{"compound": "C4H8CuN4O8", "space_group": "C2/c", "method": "HSE", "calculated Eg (direct) [eV]": 4.10}
{"compound": "Al₈O₅(BO₄)(BO₃)₃", "space_group": "C2/m", "method": "r²SCAN", "mean Bader charge on aluminum atoms [e]": 2.59, "mean Bader charge on boron atoms [e]": 2.43, "mean Bader charge on oxygen atoms [e]": -1.69}
{"compound": "Li₄BeH₆", "space_group": "Cc", "method": "r²SCAN", "m*_DOS (electrons) [mₑ]": 2.5, "conduction-band effective DOS at room temperature [cm^-3]": 1e+20, "energy distance from the lowest conduction band to the next [eV]": 0.00, "mh* [mₑ]": 2.1, "hole DOS mass mdh [mₑ]": 4.1, "effective valence band density of states (300 K) [cm^-3]": 2.1e+20}
{"compound": "K₂NaSbSe₄", "space_group": "I4̄2m", "method": "r²SCAN+rVV10", "mean Bader charge on potassium atoms [e]": 0.81, "mean Bader charge on sodium atoms [e]": 0.85, "mean Bader charge on antimony atoms [e]": 1.17, "mean Bader charge on selenium atoms [e]": -0.91}
{"compound": "HfZr₂Fe", "space_group": "C2/m", "method": "r²SCAN", "maximum sphere-projected spin moment [Bohr magnetons]": 1.63}
{"compound": "SrAu₃Zn₂", "space_group": "Cmcm", "method": "r²SCAN", "Drude plasma energy ħΩ_p [eV]": 4.18, "Fermi velocity vF (rms) [×10⁵ m/s]": 6.88, "interconnect figure of merit ρλ [×10⁻¹⁶ Ω m²]": 20.8, "lowest plasma frequency ωp [eV]": 3.40, "largest intraband plasma frequency [eV]": 4.98, "product of resistivity and electron mean free path along the most favourable axis [×10⁻¹⁶ Ω m²]": 15.2}
{"compound": "PdPt₂Cu", "space_group": "Imma", "method": "r²SCAN", "bulk resistivity times mean free path along the axis where the product is largest [×10⁻¹⁶ Ω m²]": 7.78}
{"compound": "Hf₂ZrGaN", "space_group": "Cmcm", "method": "r²SCAN", "shortest Hf–N bond length [Å]": 2.25, "shortest Zr–N bond length [Å]": 2.27, "shortest Zr–Ga bond length [Å]": 2.80}
{"compound": "TiVO₄", "space_group": "Cmmm", "method": "HSE", "calculated band gap Eg [eV]": 2.26}
{"compound": "PaIrAl", "space_group": "P-62m", "method": "r²SCAN", "CIE L*": 76, "a* coordinate in CIELAB color space": 1, "b* coordinate in CIELAB colour space": 4, "C*": 4}
{"compound": "La₇Pd₂S₂", "space_group": "Imm2", "method": "r²SCAN", "shortest La–Pd bond length [Å]": 2.93, "shortest La–S bond length [Å]": 2.96}
{"compound": "C₁₃H₁₁CuN₃O₂S", "space_group": "P1̄", "method": "r²SCAN+rVV10", "Bader volume averaged over Cu sites [Å³]": 10.5, "Bader volume averaged over C sites [Å³]": 10.1, "Bader volume averaged over O sites [Å³]": 17.4, "Bader volume averaged over N sites [Å³]": 15.3, "Bader volume averaged over H sites [Å³]": 4.9, "Bader volume averaged over S sites [Å³]": 29.4}
{"compound": "V₂Ni₃Pd₄", "space_group": "C2/m", "method": "r²SCAN", "shortest V–Ni bond length [Å]": 2.50, "shortest Ni–Pd bond length [Å]": 2.56}
{"compound": "YRuIrSi₂", "space_group": "I4̄m2", "method": "r²SCAN", "mean Bader charge on yttrium atoms [e]": 1.80, "mean Bader charge on ruthenium atoms [e]": -1.01, "mean Bader charge on iridium atoms [e]": -1.89, "mean Bader charge on silicon atoms [e]": 0.55}
{"compound": "CdTa(BF₄)F₆", "space_group": "P2₁/c", "method": "r²SCAN", "Cd 4d orbital occupancy per atom": 10, "barycentre of the filled part of the Cd 4d band referenced to the valence band edge Ev [eV]": -4.14, "Ta 5d orbital occupancy per atom": 2.0, "barycentre of the filled part of the Ta 5d band referenced to the valence band edge Ev [eV]": -2.85, "B 2p orbital occupancy per atom": 0.8, "barycentre of the filled part of the B 2p band referenced to the valence band edge Ev [eV]": -4.19}
{"compound": "YRhGa₆", "space_group": "P4/mmm", "method": "r²SCAN", "bulk resistivity times mean free path along the axis where the product is largest [×10⁻¹⁶ Ω m²]": 19.0}
{"compound": "YTi₂Rh₃", "space_group": "P4/mmm", "method": "r²SCAN", "volume-normalised absorption cross-section of a small spherical particle in water over 400–700 nm [μm²/μm³]": 12, "volume-normalised absorption cross-section of a small spherical particle in water over 700–1350 nm [μm²/μm³]": 4.7}
{"compound": "BaHfIr", "space_group": "P4/nmm", "method": "r²SCAN", "absorptive part of the interband relative permittivity at 0.5 eV": 26, "absorptive part of the interband relative permittivity at 0.75 eV": 13, "absorptive part of the interband relative permittivity at 1 eV": 14, "absorptive part of the interband relative permittivity at 1.25 eV": 21, "absorptive part of the interband relative permittivity at 1.5 eV": 21, "absorptive part of the interband relative permittivity at 2 eV": 18}
{"compound": "ordered Zr₀.₅Ti₀.₅Ir", "space_group": "P4/mmm", "method": "r²SCAN", "DOS at the Fermi level [per eV per atom]": 0.64}
{"compound": "VSe₄I", "space_group": "C2/c", "method": "r²SCAN+rVV10", "spontaneous magnetization [T]": 0.009, "DOS spin polarization at EF [%]": 68}
{"compound": "ZrFeRu₂C", "space_group": "P4/mmm", "method": "r²SCAN", "Bader volume averaged over Zr sites [Å³]": 12.7, "Bader volume averaged over Fe sites [Å³]": 11.6, "Bader volume averaged over Ru sites [Å³]": 16.4, "Bader volume averaged over C sites [Å³]": 8.1}
{"compound": "Rb₂ScPuSe₄", "space_group": "P2/m", "method": "r²SCAN+rVV10", "Se 4p orbital occupancy per atom": 4.8, "barycentre of the filled part of the Se 4p band referenced to the valence band edge Ev [eV]": -2.75}
{"compound": "La2Al2Ge", "space_group": "Cmcm", "method": "r²SCAN", "fractional change in magnetic moment per fractional change in volume": -0.12, "incompressibility K [GPa]": 66.7}
{"compound": "Fe₄CoRh", "space_group": "C2/m", "method": "r²SCAN", "incompressibility [GPa]": 195}
{"compound": "TlYCl6", "space_group": "R-3", "method": "r²SCAN+rVV10 shifted to the HSE06 gap", "direct absorption edge (α = 1 μm⁻¹) [eV]": 3.40, "calculated offset of the absorption onset above the band gap [eV]": 0.14, "direct absorption edge (α = 10 μm⁻¹) [eV]": 3.57, "linear absorption coefficient (direct transitions, 589 nm) [per μm]": 0.00, "ideal solar cell efficiency for a 0.5 μm thick absorber with direct absorption only [%]": 1.7}
{"compound": "Ti₂W", "space_group": "I4/mmm", "method": "r²SCAN", "DOS at the Fermi level [per eV per atom]": 1.15}
{"compound": "NaCuCoF₅", "space_group": "P1̄", "method": "HSE", "calculated Eg (direct) [eV]": 3.92}
{"compound": "AgCuZrTe₃", "space_group": "C2/m", "method": "r²SCAN+rVV10", "Pugh's ductility index (B/G)": 1.94, "P-wave velocity VP [km/s]": 3.27, "shear-wave speed cs [km/s]": 1.81, "average speed of sound [km/s]": 2.01, "Debye temperature [K]": 201, "minimum lattice thermal conductivity κ_min [W/(m K)]": 0.43}
{"compound": "ordered BaMg₀.₅Zn₀.₅Sb₂", "space_group": "I4̄m2", "method": "r²SCAN+rVV10", "heat of formation [eV/atom]": -0.84}
{"compound": "RbLuMgTe₃", "space_group": "P2₁/m", "method": "r²SCAN+rVV10", "magnitude of the Lu quadrupole coupling constant [MHz]": 474, "highest NQR transition frequency for Lu [MHz]": 101, "Mg-site Vzz [×10²¹ V/m²]": -0.70, "ηQ(Mg)": 0.61, "magnitude of the Mg quadrupole coupling constant [MHz]": 3.36, "highest NQR transition frequency for Mg [MHz]": 0.948}
{"compound": "Zr₂NbCo₂", "space_group": "Immm", "method": "r²SCAN", "elastic stiffness C11 [GPa]": 224, "elastic stiffness C12 [GPa]": 155, "elastic stiffness C13 [GPa]": 122, "elastic stiffness C22 [GPa]": 240, "elastic stiffness C23 [GPa]": 105, "elastic stiffness C33 [GPa]": 223}
{"compound": "SrMg₃(P₂O₇)₂", "space_group": "P2₁/c", "method": "r²SCAN shifted to the HSE06 gap", "index of refraction at 37° to the a-axis for a wavelength of 589 nm": 1.61, "b-axis refractive index at 589 nm": 1.62, "n(589 nm) at 15° from c": 1.63}